When the (100) surface plane of HfTiN (Pmn21) (t_film = 9.4 Å) is calculated with PBE, the WF is 3.26 eV.
We ran PBE on epsilon-tantalum nitride (P-62m) (remark: doubtful) and found that its N(E) within ~0.2 eV of EF is 0.095 states/eV per atom.
We ran MACE-MPA-0 (machine-learned potential) on Ag9In2Sn (P-3m1) and found that its C44 is 15.40 GPa and its Poisson's ratio (Hill) is 0.381.
We ran PBEsol on the (100) surface plane of ZrNiSi2 (Pmn21) (t_film = 5.8 Å) and found that its WF is 4.19 eV.
When neutral antisite copper on the magnesium sublattice in C15 MgCu2 (24-atom supercell) is calculated with PBEsol, the N(E) within ~0.4 eV of EF is 0.360 states/eV per atom.
When LuTlAsCl (R3m) is calculated with PBE+D3(BJ), the orientationally averaged effective hole mass (harmonic average) is 0.834 m_0, the arithmetic mean of the Voigt and Reuss shear moduli is 13.49 GPa, the isotropic Young's modulus in the Voigt–Reuss–Hill (VRH) scheme is 33.99 GPa, the C11 is 67.52 GPa and the C12 is 16.32 GPa.
When MgCd2ZnTe3Se (P1) is calculated with MACE-MPA-0 (machine-learned potential), the arithmetic mean of the Voigt and Reuss shear moduli is 14.80 GPa, the isotropic Young's modulus in the Voigt–Reuss–Hill (VRH) scheme is 39.36 GPa, the maximum phonon frequency at Γ (simulation cell) is 252.0 cm⁻¹, the mixing energy relative to MgCd2ZnTe4 and MgCd2ZnSe4 in the I-4 structure is 5.807 meV per atom, the Poisson's ratio (Hill) is 0.330 and the longitudinal wave velocity of the polycrystalline aggregate is 3.430 km s⁻¹.
When aluminum-site zinc in Y3AlO6 (R3) (substitution level 1/4) is calculated with LDA, the total spin moment per cell is 1 μ_B and the highest spin moment of any atom is 0.141 μ_B.
When GaAlNP (R3m) is calculated with MACE-MPA-0 (machine-learned potential), the arithmetic mean of the Voigt and Reuss shear moduli is 42.84 GPa, the isotropic Young's modulus in the Voigt–Reuss–Hill (VRH) scheme is 110.7 GPa, the C11 is 144.7 GPa, the C12 is 58.54 GPa, the C13 is 49.78 GPa and the C33 is 195.0 GPa.
When neutral antisite titanium on the hafnium sublattice (site 1 of 2) in Hf2ZrTiO8 (Cm) (36-atom supercell) is calculated with PBE, the average outward displacement of the defect's nearest neighbors is -0.077 Å and the max. displacement of host atoms is 0.123 Å.
When indium-site zinc (site 2 of 2) in Zr3Ag3In2 (Pmm2) (substitution level 1/8) is calculated with PBE (remark: doubtful: it includes the strain energy of another functional's geometry), the substitution energy E_sub is 0.31 eV.
We ran PBE on Ga3BNP3 (Amm2) (remark: doubtful: it includes the strain energy of another functional's geometry) and found that its formation energy per atom is -0.28 eV atom⁻¹.
When Na2BiNbO6 (Fm-3m) is calculated with PBEsol (remark: doubtful), the orientationally averaged effective hole mass (harmonic average) is 1.534 m_0.
We ran LDA on the (101) surface plane of MgTaNbO6 (P-421m) (t_film = 8.4 Å) and found that its VBM depth below vacuum is 8.03 eV.
We ran r2SCAN on neutral antisite silver on the gold sublattice in silver tetrafluoroaurate (I4/mcm) (24-atom supercell) and found that its average outward displacement of the defect's nearest neighbors is 0.030 Å and its max. displacement of host atoms is 0.035 Å.
When the (100) surface plane of Mg2Ti3O8 (C2/m) (t_film = 9.7 Å) is calculated with PBE+U (remark: doubtful: it includes the strain energy of another functional's geometry), the E_surf is 0.87 J m⁻².